With the study of adsorption in HSE06+D4 (starting from r2SCAN's structures), we obtain for a (010)-oriented surface of monoclinic Cu₇Li₅ in C2/m, monoclinic a HSE06-D4 Ead of S of -2.75 eV. Calculations on a (311̄)-oriented surface of monoclinic Nb₂NiSi₂ in C2/m, monoclinic with r2SCAN meta-GGA (remark: on (31−1), next to Nb) yield a r2SCAN activation energy for dissociation of adsorbed H₂ of 0.13 eV, an ETS for H₂ dissociation in r2SCAN of -0.57 eV and an E_ads(dissociated H₂, adjacent fragments, r2SCAN) of -1.88 eV. With r2SCAN meta-GGA, we obtain for cubic LiPt₂ in Fd3̄m, cubic a formation enthalpy of -0.5 eV/atom. Calculations on monoclinic As₇Ca₈F₈Mg₈O₃₂P in C2, monoclinic with r2SCANh yield a mass density of 3.76 g/cm^3 and an energy relative to competing phases of 0 meV/atom. Calculations on the (100) surface of Sc2W3Si4 in Pnma with r2SCAN meta-GGA yield a vacuum work function of 3.8 eV. With r2SCAN meta-GGA, we obtain for rhombohedral Al₃₁O₄₈W in R3, rhombohedral a modulus of elasticity in shear of 155 GPa and a modulus of elasticity of 386 GPa. With r2SCAN+U+rVV10, we obtain for a (101̄2)-oriented surface of trigonal GeO₆Ti₂ in P3̄1m, trigonal a surface energy of 0.8 J/m². With HSE06, as a correction to r2SCAN+rVV10, we obtain for a (110)-oriented surface of tetragonal ordered Mg₀.₅Cd₀.₅SiP₂ in I4̄, tetragonal (against: water) an ionization potential from the HSE06 hybrid functional of 5.92 eV and a depth of the HSE06 conduction band minimum below the vacuum level of 3.84 eV. With r2SCAN+rVV10, we obtain for cubic Hf₂IrOs in Fm3̄m, cubic a mass density of 17.97 g/cm^3, an energy relative to competing phases of 89 meV/atom, an E_coh of 8.21 eV/atom and a N(EF) of 0.60 per eV per atom. With r2SCAN meta-GGA, we obtain for an interstitial Pd atom in Ruddlesden–Popper Ba₃O₇Zr₂ an interstitial palladium binding energy of -3.06 eV, a volume occupied by a single inserted Pd atom of 13.4 Å³ and a net cell magnetic moment change ΔM for one added Pd atom of 0.00 μ_B. Calculations on Ba-site La in monoclinic BaF₁₀Te₂ in C2/c, monoclinic with the study of a defect in HSE06 (with r2SCAN+rVV10's lattice and size correction) yield a HSE06 defect acceptor level above the VBM of 4.39 eV, a HSE06-calculated depth ΔE of the deepest defect level from the closer of Ec and Ev of 2.22 eV and a dopant donor level below the CBM (HSE06) of 2.22 eV. Calculations on a (132)-oriented surface of tetragonal AgAl₂CuS₄ in I4̄, tetragonal with r2SCAN meta-GGA yield a surface energy of 0.7 J/m². With HSE06 hybrid DFT, we obtain for rhombohedral Al₂B₂BaO₇ in R32, rhombohedral a magnetic moment of 0.0 Bohr magnetons per atom. Calculations on orthorhombic Ir₂S₂Sc₇ in Imm2, orthorhombic with r2SCAN+rVV10 yield a mass density of 6.02 g/cm^3, an energy relative to competing phases of 37 meV/atom, an E_coh of 5.86 eV/atom and a N(EF) of 0.51 per eV per atom. With HSE06 hybrid DFT, we obtain for tetragonal AsLiO₄Zn in I4̄, tetragonal a calculated E_gap of 5.2 eV. With DFT (PBEsol), we obtain for tetragonal Li₄O₅Ta in I4/m, tetragonal a magnetic moment of 0.1 Bohr magnetons per atom. Calculations on monoclinic Ga₈Gd₇O₂₄Pr in Cm, monoclinic with r2SCAN meta-GGA yield a mean atomic volume of 11 A^3/atom. Calculations on monoclinic C₂₄Mo₈OTi₂₄ in Pm, monoclinic (NM calculation) with r2SCAN meta-GGA yield a mean atomic volume of 11 A^3/atom. With r2SCAN meta-GGA, we obtain for Ca2LaCd3 in Cmmm a calculated E_gap of 0.0 eV. With r2SCAN+rVV10, from the elastic constants, we obtain for stannite Cu₂HgSiTe₄ in I4̄2m, tetragonal a polycrystalline longitudinal sound velocity of 3.69 km s⁻¹, a vt (polycrystal) of 1.91 km s⁻¹ and an elastic Debye temperature of 209 K. With r2SCAN meta-GGA, we obtain for the (10-10) surface of MgZn2P2 in P-3m1 a surface energy of 0.7 J/m². Calculations on the (111) surface of Gd2Mo2O7 in Fd-3m with r2SCAN meta-GGA (remark: on the first side of (111), next to Mo) yield an E_ads(dissociated H₂, adjacent fragments, r2SCAN) of -0.27 eV. With r2SCAN meta-GGA, we obtain for a (110)-oriented surface of monoclinic Ba₂O₆SrW in C2/m, monoclinic (remark: on (110), next to Ba, O and Sr) a r2SCAN activation energy for dissociation of adsorbed H₂ of 0.10 eV, an E_ads(dissociated H₂, adjacent fragments, r2SCAN) of -0.52 eV and an ETS for H₂ dissociation in r2SCAN of -0.09 eV. With r2SCAN meta-GGA, we obtain for Mg2Rh3P in P4132 (no spin) a mean atomic volume of 15 A^3/atom.